We ran r2SCAN+rVV10 on the thorium dioxide (110)/aluminum phosphide (110) interface and found that its interfacial work of separation is 1.90 J/m2, its d$_{min}$ (film–substrate) is 1.82 Å and its dipole-induced potential shift at the interface is -3.62 eV.
We ran r2SCAN+rVV10 on Ru(0001) on Y2Si2O7(110) (thortveitite structure) (remark: this method failed a lab check: a work of adhesion's change between two substrates) and found that its interfacial work of separation is 1.22 J/m2, its work of adhesion (capped at twice the metal surface energy) is 1.22 J/m2 and its Young contact angle θ$_Y$ is 129 deg.
When the magnesium oxide (100)/AlGaAs$_2$(100) [zincblende (110)] interface is calculated with r2SCAN+rVV10, the interfacial work of separation is 0.535 J/m2, the d$_{min}$ (film–substrate) is 1.88 Å and the dipole-induced potential shift at the interface is -2.32 eV.
We ran r2SCAN+rVV10 on the platinum tetrafluoride (010)/triclinic HZO(110) [baddeleyite (110)] interface and found that its interfacial work of separation is 0.616 J/m2, its d$_{min}$ (film–substrate) is 2.20 Å and its dipole-induced potential shift at the interface is 3.19 eV.